At the PBE+D3(BJ) level, ordered Al1.5Ga0.5O3 [Cm] shows a mean electron mass of 0.37 m_e.

At the PBE level, wurtzite boron arsenide [P6_3mc] shows a mean electron mass of 0.32 m_e.

At the LDA level, W3MoSe4Te4 [Pm] (-1.2% uniaxial strain along [100]) (remark: doubtful) shows a mean electron mass of 0.48 m_e.

According to PBEsol, MgIn2TiS6 [R3] (remark: doubtful) has a mean electron mass of 0.40 m_e.

At the PBEsol level, Ga2Al5As7 [C2] (+1.5% (100) biaxial strain) (remark: doubtful) shows a mean electron mass of 0.34 m_e.

At the PBEsol level, Na3MnCPO7 [P21/m] (+1% uniaxial strain along [001]) shows a mean electron mass of 0.53 m_e.

According to rev-vdW-DF2, ordered W0.5Mo0.5Se2 [P-6m2] has a mean electron mass of 0.56 m_e.

At the optB88-vdW level, Pb2ZnF6 [I4/mmm] (under 5 GPa pressure) shows a mean electron mass of 0.95 m_e.

According to r2SCAN+rVV10+SOC, SnGeSi14 [P-42m] has a mean electron mass of 0.27 m_e.

At the revPBE level, cubic PbTiO3 [Pm-3m] (remark: doubtful) shows a mean electron mass of 0.72 m_e.

At the PBE level, lithium niobate [C2/m] (+1% (001) biaxial strain) (remark: doubtful) shows a mean electron mass of 3.06 m_e.

At the LDA level, lanarkite-type dilead molybdate shows a mean electron mass of 1.09 m_e.

At the PBE level, ordered Hf0.25Zr0.25Ti0.5O2 [C222] (uniaxial strain ε = +0.8% along [001]) (remark: doubtful) shows a mean electron mass of 0.74 m_e.

At the PBEsol level, Ba2SrTi3O9 [Amm2] (+0.8% (001) biaxial strain) shows a mean electron mass of 0.66 m_e.

According to PBEsol, 4H-silicon carbide (biaxially strained by +1.6% in the (11-20) plane, cell otherwise fixed) has a mean electron mass of 0.35 m_e. When unstrained SiC (4H, P63mc) is measured, the electron mass is 0.4 m_e (per valley with 3 valleys, used for Richardson constant on (0001)).

According to r²SCAN, α-magnesium sulfate has a mean electron mass of 0.49 m_e.

According to PBEsol, ordered Sn0.5Si0.25Ge0.25O2 [Pmmm] (uniaxial strain ε = -0.5% along [100]) has a mean electron mass of 0.22 m_e.

At the PBE level, ordered Hg0.5Zn0.5SnO3 [R3] shows a mean electron mass of 0.13 m_e.

According to PW91, RbAgS [I4/mmm] has a mean electron mass of 0.48 m_e.

At the rVV10 level, niobium oxytribromide [C2/m] shows a mean electron mass of 1.81 m_e.

According to PBE, Ga2AlAs3 [I-4m2] has a mean electron mass of 0.04 m_e.

At the PBEsol level, Zn7S5Se2 [I-4m2] shows a mean electron mass of 0.14 m_e.

At the PBEsol level, ordered Sn0.25Ge0.25Si0.5O2 [C2] (+2.4% (001) biaxial strain) shows a mean electron mass of 0.62 m_e.

According to r²SCAN, ScCu2GaO4 [P-3m1] (-3% (0001) biaxial strain) has a mean electron mass of 0.50 m_e.